Simulation summary

β-F6Na2Th(10-10) surface, 5.2 Å film by HISS (remark: doubtful: it includes the strain energy of another functional's geometry) → E_surf 0.31 J/m^2
orthorhombic CSi6Sn in I212121, no. 24 by GFN1-xTB (tight binding) (remark: doubtful: the cell and its end members may not have kept one structure) → energy of mixing ΔE_mix (reference states: CSi3 and SnSi3, both in space group P-4m2) -16.67 meV/atom
Y5Si3 in P63/mcm, Al substituting for Si, 1 in 12 by HSE12s → density of states N(E) averaged over approximately EF ± 0.4 eV 0.480 states/eV per atom
tetragonal Br4Cl2MnTl2 in I4/mmm, no. 139 by PBEsol+DMFT → maximum dynamically screened moment of a d shell in the paramagnetic state 3.334 Bohr magnetons, maximum short-time (τ = 0) d-shell moment 3.541 Bohr magnetons
monoclinic ordered Cd0.5Zn0.5S(010) surface in Cm, no. 8, 7.9 Å film by HSE → theoretical VBM–CBM gap 3.01 eV
orthorhombic NTiZr2(100) surface in Immm, no. 71, 8.2 Å film by HSE → theoretical VBM–CBM gap 0.00 eV
Sr2CuO3 in Immm by HSE → density of states N(E) averaged over approximately EF ± 0.4 eV 0.099 states/eV per atom
Sc3CoCu2 in Cmmm, (010) surface, 6.7 Å film by HSE (remark: doubtful: it includes the strain energy of another functional's geometry) → E_surf 1.26 J/m^2
tetragonal CuGaPt2Sr(100) surface in I-4m2, no. 119, 8.3 Å film by HSE (remark: doubtful: it includes the strain energy of another functional's geometry) → E_surf 1.04 J/m^2
triclinic ordered Ga0.75Al0.25P0.5Sb0.25As0.25 in P1, no. 1 by HSE → formation energy from the elements -0.42 eV/atom
hexagonal Ge2PdY3Zn3(10-10) surface in P-62m, no. 189, 5.9 Å film by GGA-PBEsol → E_surf 1.52 J/m^2
CrCu2Se4, Bi atom occupying a Cu lattice site in a sheet, 1 in 8 by GGA-PBEsol → vacuum work function 4.81 eV
CoSnZn, thin (100)-oriented layer, about 10 Å thick (on the ordered crystal's own axes), with Cu for the outermost Co by r²SCAN → density of states N(E) averaged over approximately EF ± 0.2 eV 0.484 states/eV per atom
orthorhombic Al5BaPd2(010) surface in Immm, no. 71, 7.3 Å film by GGA-PBEsol → vacuum work function 3.64 eV
monoclinic Rb2Se4Sn2Sr(010) surface in C2/m, no. 12, 8.4 Å film by HISS → theoretical minimum direct band gap 2.064 eV
Mn2Co3NiAu2N in Fmm2 by OFR2 → theoretical VBM–CBM gap 0.00 eV